Calculated properties

| Compound | Case | Theory | Remark | Length of the new O-Si bond in the product [Å] |
|---|---|---|---|---|
| a-SiO2 with an OH site density of 4.1 sites/nm² | reaction C2H2N3* + H* → triazole at a full inhibitor layer of 1,2,4-triazole (bound by triazole + OH* → C2H2N3* + H2O; 3.4 per nm²), 1.45 nm² surface unit cell | r2SCAN+rVV10 | one patch of a glass that a learned potential made; the slab has a lower form | 1.67 |